crystal & space group & system & functional & computed smallest direct gap [eV] \\
\hline
Ag₂BiGaS₄ & I-42m, #121 & with the lattice vectors of Ag₂InGaS₄ & CAM-B3LYP & 4.687 \\